When C2(ads) on O-precovered Ru(0001) with an O areal density of 13.8 × 10^14 cm⁻² (1.02 nm² cell) is calculated with rev-vdW-DF2 (remark: this method missed its lab check on clean surfaces), the formation energy (against CH4(g) and H2(g)) is 6.74 eV and the change in adsorption energy from the clean surface (positive if weaker) is 3.80 eV.
We ran optB88-vdW//rev-vdW-DF2 on cyclo[CCHCHCHCH] adsorbed on Si-terminated Mo5Si3(110) (remark: the same calculation in rev-vdW-DF2 missed its lab check) and found that its formation energy (against CH4(g) and H2(g)) is 5.39 eV.